First-principles data

We ran GGA-PBEsol on the (11-20) facet of AlInAsSb in R3m, No. 160 (4.3 Å film) and found that its mean distance to the nearest neighbour is 2.531 Å, its distance between the film's outermost nuclei is 3.164 Å and its shortest distance between two atoms is 2.409 Å.
When Ga6In6P9SbAs2 in Pm, No. 6 is calculated with PET-OMat-S (machine-learned potential), the shear modulus (Hill average) is 34.61 GPa, the Young's modulus (Hill average) is 87.12 GPa, the highest zone-centre vibration of the computed cell is 340.6 cm⁻¹ and the energy of mixing from In2Ga2P3As and In2Ga2P3Sb in the Pmm2 structure is 2.602 meV/atom.
In experiments on Mg0.5Zn0.5O (alloy), the band gap is 4.5 eV (film, metastable solid solution). When v_O⁰ (next to 4 Mg) in ordered Mg0.5Zn0.5O in P3m1, No. 156 (32-atom cell) is calculated with HSEsol, the theoretical widest gap near the Fermi level is 1.235 eV and the theoretical gap between filled and empty levels is 1.235 eV.
We ran RPBE on a (001)-oriented film of ZrC (about 9 Å thick) and found that its density of states within about 0.2 eV of the Fermi level is 0.163 states/eV per atom.
We ran GGA-PBEsol on a neutral N interstitial in WN in P63mc (36-atom cell) and found that its density of states within about 0.4 eV of the Fermi level is 0.524 states/eV per atom.
When a neutral Sc vacancy (site 2 of 3) in InScN2 in Cm (36-atom cell, from the pure elements) is calculated with PET-OMat-S (machine-learned potential), the formation energy is 9.9 eV.
When a two-dimensional crystal of ordered InSe0.5S0.5 in P6_3mc, No. 186 (3 layers) is calculated with DFT-LDA (remark: doubtful), the ionization potential is 6.1 eV.
When the (100) facet of ordered In0.5Ga0.5S in Pmn2_1, No. 31 (9.4 Å film) is calculated with r²SCAN, the ionization potential is 5.9 eV.
We ran r2SCAN+D3(BJ)-ATM on Al4YLa3O12 in Im-3m, No. 229 and found that its formation energy is -3.6 eV per atom.
We ran GGA-PBE on Si_P (site 2 of 2) in ordered GaP0.5As0.5 in R3m, No. 160 (25% Si) and found that its lattice constant a is 3.980 Å, its lattice constant c is 39.34 Å, its mean distance from the doped site to its 4 nearest neighbours is 2.455 Å and its change in volume per atom is 1.088 %.
As measured, Ga0.8In0.2As (alloy, F-43m) has a band gap of 1.13 eV (film, 300 K, direct, epitaxial single crystal on (100) GaAs, n = 1e17 to 1e18 cm-3, electroreflectance). We ran HSE on the (100) surface of InGa4As5 in Imm2 (8.3 Å film) and found that its theoretical band gap is 1.7 eV.
When v_Si⁰ (site 2 of 4) in ordered Zr0.5Ti0.5Si2 in Amm2, No. 38 (30-atom cell) is calculated with r2SCAN+SOC, the density of states within about 0.4 eV of the Fermi level is 0.279 states/eV per atom.
We ran GGA-PBEsol on Ni2B in I4/mcm, No. 140 and found that its density of states within about 0.4 eV of the Fermi level is 0.636 states/eV per atom.
We ran r2SCAN+D3(BJ) on P substituting for S (next to 3 Hf) in WHfS4 in P-6m2 (25% P) and found that its lattice constant a is 3.245 Å, its lattice constant c is 12.80 Å, its mean distance from the doped site to its 3 nearest neighbours is 2.705 Å and its change in volume per atom is -1.837 %.
When Br_Te in TaTeF2 in P4/mmm, No. 123 (1 in 8) is calculated with GGA-PBEsol, the lattice constant a is 4.055 Å, the lattice constant c is 5.301 Å, the mean distance from the doped site to its 2 nearest neighbours is 2.684 Å and the change in volume per atom is -0.490 %.
We ran GGA-PBE on Al5Ga3P7Sb in Cm and found that its mean distance from Ga to its 4 nearest neighbours is 2.420 Å and its mean distance from Al to its 4 nearest neighbours is 2.428 Å.
We ran DFT-LDA on Ta3NbO10 in Pm and found that its volume is 17 Å³ per atom.
We ran GGA-PBEsol on Va_O⁰ in VNa3O4 in I-42m, No. 121 (32-atom cell, from the pure elements) and found that its formation energy is 5.1 eV.
When the (100) surface of monoclinic GaAlO3 in C2/m (5.8 Å film) is calculated with rSCAN (remark: doubtful: it includes the strain energy of another functional's geometry), the surface energy is 0.8 J/m².
We ran r2SCAN+D3(BJ) on As_S (site 2 of 3) in SnHfS3Se in P3m1, No. 156 (1 in 12) and found that its lattice constant a is 3.679 Å, its lattice constant c is 11.84 Å, its mean distance from the doped site to its 3 nearest neighbours is 2.640 Å and its change in volume per atom is -0.604 %.
When the (11-20) facet of PdFe in R-3m, No. 166 (4.0 Å film) is calculated with GGA-PBEsol (remark: doubtful: differences from other cells or methods may come from unequal k-meshes, smearings or other settings), the largest spin moment on one atom is 2.975 μB.
When a two-dimensional crystal of GaInSSe in Cm, No. 8 (1 layer) is calculated with PET-MAD-S 1.6+D3(BJ) (machine-learned potential), the formation energy is -0.7 eV per atom.
We ran r²SCAN on the (001) facet of B19 IrMo (4.8 Å film) and found that its work function is 5.2 eV.
We ran GGA-PBEsol on the (11-20) facet of ZnMnS2 in P3m1, No. 156 (3.8 Å film) (remark: not the ground state) and found that its electron affinity is 4.4 eV.